Formula, Space group, Case, Method, Remark, Formation enthalpy [eV atom⁻¹]
Ag₂MgGeTe₄, I4̄2m, -, AM05, -, -0.23
Au₈TaHf₃, Immm, -, DFT-r2SCAN, -, -0.39
BiO2, P42/mnm, started as rutile, DFT-r2SCAN, -, -1.04
BaSiP2O8, C2/m, -, DFT-HSE06, -, -2.79
Ba2CoNaN, P4/mmm, -, DFT-r2SCAN, -, -0.12
A15 V3Pd, Pm-3n, -, optB86b-vdW, doubtful: it includes the strain energy of another functional's geometry, -0.14
C₂H₆Mg, P2₁/c, -, PET-MAD-S 1.6+D3(BJ) (machine-learned potential), -, -0.06
Mg4PdAu2, R-3m, -, BEEF-vdW, -, -0.56
Hg₃Mg₂BaO₆, C2/m, -, MACE-MPA-0 (machine-learned potential), -, -1.62
Fe3Ni5, R-3m, -, DFT-PBEsol, -, -0.01
HgCu₂GeTe₄, Ama2, -, PET-MAD-S 1.6 (machine-learned potential), -, -0.10
Co₄FeTa, F4̄3m, -, DFT-PBEsol, -, -0.12
C₃H₂₀N₄O₁₀, Fmm2, -, PBEsol+D3(BJ), doubtful: it includes the strain energy of another functional's geometry, -0.99
Ni₃PtBa₂, R3̄m, -, MACE-MPA-0 (machine-learned potential), -, -0.11
MoRu3NiSi7, Pmm2, -, DFT-r2SCAN, -, -0.26
SnGe₂SiO₈, P4̄, -, DFT-PBEsol, -, -1.83
SnGe₁₂C₃, Pm, -, DFT (LDA), -, 0.47
AuK₄I₂Cl, P1̄, -, DFT-r2SCAN, -, -1.50
Ru₂CoSb, Fm3̄m, -, DFT-HSE06, -, -0.28
Pb2Lu2O5, P4/mmm, -, DFT-r2SCAN, -, -2.38
Mn₂Ti₇, C2/m, -, SevenNet-l3i5 (machine-learned potential), -, -0.17
NbCo3Si5, I-4m2, -, r2SCAN+rVV10, -, -0.42
Cu₃NiTi₈, P4/mmm, -, DFT-PBEsol, -, -0.17
Bi₃RbCs, Fmmm, -, PET-OMAD-S (machine-learned potential), -, -0.30
SnZnS₃, R3̄, -, PET-OMat-S (machine-learned potential), doubtful: it includes the strain energy of another functional's geometry, -0.44
Fe3Pt2Ni, C2/m, -, DFT-HSE06, -, -0.39
InGeO₃, P3̄1m, -, SevenNet-l3i5 (machine-learned potential), -, -1.48
Ca₂OF₂, P3̄m1, -, DFT-r2SCAN, -, -3.77
Ca₄As₂HBr, R3m, R3m order with 30% unlike pairs, PET-OMat-S (machine-learned potential), doubtful: the cell's symmetry or starting geometry may have kept it from a lower structure, -1.10
TiCoIrAg, P4222, -, r2SCAN+rVV10, doubtful: it includes the strain energy of another functional's geometry, -0.13
PbTi₄Sb, P6̄m2, -, SevenNet-l3i5 (machine-learned potential), -, -0.23
PtCr₃N, P4̄m2, -, mBEEF, doubtful: it includes the strain energy of another functional's geometry, -0.42